PET-MAD-S 1.6+D3(BJ) (machine-learned potential) gives C₇H₆N₄Te₃ in P1̄, #2 a GH of 3.74 GPa, a Young's modulus (Voigt–Reuss–Hill average) of 9.73 GPa and a ν (Hill average) of 0.299.
r²SCAN0 gives As1 Li3 S3 Te1 in R3m, #160 a calculated energy band gap of 3.28 eV.
PET-OMat-S (machine-learned potential) predicts that Co4 Mo5 Nb1 in P4/mmm, #123 (remark: doubtful: it relaxed to a cell whose proportions differ from the given one's by over 8%; without LO-TO splitting) has a highest-frequency Γ mode without LO–TO splitting of 233 cm⁻¹.
r²SCAN gives Nb4 Ta1 in C2/m, #12 a mass density of 10.18 g/cm³, an average distance from each atom to its closest neighbor of 2.842 angstrom, an a-axis lattice constant of 13.67 angstrom, a b-axis lattice constant of 4.674 angstrom, a cell parameter along the c axis of 2.848 angstrom and an interaxial angle β in the conventional cell of 98.03 degrees.
HSE06 gives C4 Mo1 Nb1 Si2 in P3m1, #156 (P3m1 atomic arrangement with 40% mixed pairs) a near-Fermi-level density of states (DOS, window half-width ≈ 0.4 eV) of 0.328 states/eV per atom.
BEEF-vdW predicts that Se1 Te7 Zn8 in Pmm2, #25 ([100]–[001] shear strain: +2.4%) has a calculated energy band gap of 1.00 eV.
LDA gives Pt1 Te2 in P3̄m1, #164 (ε_biax = +2% in the (0001) plane) a near-Fermi-level density of states (DOS, window half-width ≈ 0.2 eV) of 0.428 states/eV per atom, a Fermi-surface average of vF of 5.400 10⁵ m/s, a total energy per atom referenced to zero strain of 10.04 meV atom⁻¹ and a ⟨σ∥⟩ (tension positive) of 3.334 GPa.
HSE06 gives Cd1 Mg1 Se3 Zn1 in P6₃mc, #186 (at a pressure of 1.5 GPa) a calculated energy band gap of 2.21 eV.